DFT results

antipolar orthorhombic (Pbca) ZrO2 with Si on 6.25% of the cation sites and Ti on 6.25% of the cation sites, stress-free, one quasi-random Zr28Si2Ti2O64 cell by DFT (LDA) (remark: not checked against measurements; the monoclinic phase is strongly distorted) -> ΔE vs. monoclinic (P2_1/c) 54.0 meV per formula unit
Al,Mo co-doped antipolar orthorhombic Pbca ZrO₂ with 12.5% Al and 6.25% Mo on the cation sites, stress-free, Zr₂₆Al₄Mo₂O₆₄ SQS supercell, one configuration by DFT-PBEsol (remark: not checked against measurements; the monoclinic phase is strongly distorted) -> ΔE vs. monoclinic (P2_1/c) 88.8 meV per formula unit
ZrO₂ in the tetragonal P42/nmc phase with 6.25% barium and 6.25% molybdenum substitution on the cation sublattice, stress-free, Zr₂₈Ba₂Mo₂O₆₄ SQS supercell, one configuration by DFT (LDA) (remark: the same calculation in r2SCAN+rVV10 missed its lab check; the monoclinic phase is strongly distorted) -> ΔE vs. monoclinic (P2_1/c) -29.5 meV per formula unit
Al,P co-doped antipolar orthorhombic Pbca HfO₂ with 6.25% Al and 6.25% P on the cation sites, stress-free, Hf₂₈Al₂P₂O₆₄ SQS supercell, one configuration by DFT-PBEsol (remark: not checked against measurements) -> ΔE vs. monoclinic (P2_1/c) 98.1 meV per formula unit
ZrO₂ in the tetragonal P42/nmc phase with 6.25% silicon and 6.25% tin substitution on the cation sublattice, stress-free, Zr₂₈Si₂Sn₂O₆₄ SQS supercell, one configuration by HSE06 on r2SCAN+rVV10 geometries (remark: the same calculation in r2SCAN+rVV10 missed its lab check; the monoclinic phase is strongly distorted; a more distorted form of the stress-free monoclinic phase is lower) -> ΔE vs. monoclinic (P2_1/c) -9.0 meV per formula unit